First-principles data

Task: estimate the r2SCAN+U+rVV10 result for trigonal TiV2Cl6 [P-31m].
Answer: shear modulus 14 GPa and Young modulus 34 GPa

Task: estimate the r2SCAN meta-GGA result for ScBr3 [R-3c].
Answer: shear modulus 20 GPa and Young modulus 47 GPa